DFT results

Q: What does HSE give for Br-site S in monoclinic C$_{12}$H$_{18}$Br$_{4}$ [Cc, No. 9] (site 4a at 0.29 0.46 0.64)?
A: The (+1/0) CTL above the VBM is 0.11 eV, the donor ionization energy (+1/0) is 5.24 eV, the acceptor ionization energy (0/-1) is 2.90 eV and the (0/-1) CTL below the CBM is 2.46 eV.

Q: What does r2SCAN with HSE06 band edges give for Y-site Fe in monoclinic Y$_{2}$SiO$_{5}$ [P2$_{1}$/c, No. 14] (site 4e at 0.03 0.13 0.23)?
A: The unpaired-electron count n$_{unp}$ at a net charge of +3 is 2, the unpaired-electron count n$_{unp}$ at a net charge of +2 is 3, the unpaired-electron count n$_{unp}$ at a net charge of +1 is 4, the unpaired-electron count n$_{unp}$ at a net charge of 0 is 5, the unpaired-electron count n$_{unp}$ at a net charge of -1 is 4 and the unpaired-electron count n$_{unp}$ at a net charge of -2 is 3.

Task: estimate the r2SCAN with HSE06 band edges result for Li-site Zn in orthorhombic Li$_{2}$PdO$_{2}$ [Immm, No. 71] (remark: further charges may be stable).
Answer: 0–0 transition energy for hole capture starting from charge state 0 2.18 eV, lattice relaxation energy for hole capture by the 0 charge state 0.84 eV, mean phonon energy E$_{ph}$ for capture of a hole by the 0 charge state 61 meV, lower-bound Huang-Rhys factor for capture of a hole by the defect with charge 0 13.7, classical barrier for nonradiative hole capture in charge state 0 0.54 eV and emission peak energy for radiative hole capture in charge state 0 1.34 eV

Q: What does r²SCAN give for O-site Cl in α-Al$_{2}$O$_{3}$ (remark: the host may rearrange around Cl_O(-1))?
A: The (+1/-1) CTL above the VBM is 7.09 eV.

Task: estimate the r²SCAN result for a neutral As monovacancy in chalcopyrite ZnSiAs$_{2}$ (As-rich).
Answer: energy of formation with atoms fixed at their unrelaxed positions 3.58 eV and Δμ$_{tot}$ 1 Bohr magnetons

Q: What does HSE06 on a learned potential's paths give for interstitial Mg diffusion in tetragonal MgF$_{2}$ [I4$_{1}$/amd, No. 141] (ion charge: 2, path: the easiest)?
A: The migration energy barrier is 0.61 eV.

Task: estimate the r²SCAN result for orthorhombic SrNb$_{8}$O$_{14}$ (100) [Pbam, No. 55] (top layer 3 O (out of 4 O), then O (out of 4 O), 4 Nb, SrO$_{6}$, 4 Nb, 4 O and 4 O, from the bulk band edges).
Answer: ionisation energy 5.66 eV

Q: What does r²SCAN give for trigonal Sr$_{3}$Al$_{2}$NbO$_{9}$ (0001) [P$\bar{3}$m1, No. 164] (top layer a half layer of Nb, then SrO$_{3}$)?
A: The average surface formation energy is 1.72 J/m^2 and the mean tensile surface stress τ (in-plane average) is 0.3 N/m.

Task: estimate the r²SCAN result for L21 Ni$_{2}$ZrAl (110) (top layer Ni$_{2}$ZrAl, then Ni$_{2}$ZrAl).
Answer: perpendicular relaxation of the outermost nickel atoms away from the slab's central plane -0.15 Å, perpendicular relaxation of the outermost zirconium atoms away from the slab's central plane 0.16 Å and perpendicular relaxation of the outermost aluminum atoms away from the slab's central plane -0.06 Å

Task: estimate the r2SCAN with HSE06 band edges result for Ta on Si's site in zinc-blende GeSi [F-43m] (remark: further charges may be stable).
Answer: acceptor ionization energy (0/-1) 0.72 eV and (0/-1) CTL below the CBM 0.38 eV

Q: What does HSE give for the (001) surface of SrVHTeO6 [P21/c] (ending in O over O and Sr, from the bulk band edges)?
A: The ionisation energy is 7.68 eV.

Task: estimate the r²SCAN result for monoclinic Ca$_{2}$SiO$_{4}$ (011) [P2$_{1}$/c, No. 14] (top layer CaO, then Ca).
Answer: perpendicular relaxation of the outermost calcium atoms away from the slab's central plane -0.23 Å and perpendicular relaxation of the outermost oxygen atoms away from the slab's central plane -0.15 Å

Q: What does r2SCAN with HSE06 band edges give for Pm on Sn's site in TiSn9O20 [C2/m] (site 4i at 0.2 0 0.2, in the growth that favours it most) (remark: further charges may be stable)?
A: The E$_{form}$ (E$_{F}$ at midgap) is 2.37 eV.

Q: What does r2SCAN with HSE06 band edges give for S-site P in 8H-ZnS (site 2b at 1/3 2/3 0.22, in the growth that favours it most)?
A: The formation energy at the VBM for charge state 0 is 1.22 eV and the formation energy at the VBM for charge state -1 is 2.31 eV.

Task: estimate the r²SCAN result for a neutral Fe monovacancy in D03 FeCo$_{3}$ (Fe-rich).
Answer: energy of formation with atoms fixed at their unrelaxed positions 2.03 eV and Δμ$_{tot}$ -2.7 Bohr magnetons

Q: What does r2SCAN with HSE06 band edges give for interstitial Ru in polar orthorhombic ZrO$_{2}$ (remark: further charges may be stable)?
A: The emission linewidth at 300 K for hole capture by the 0 charge state is 0.62 eV.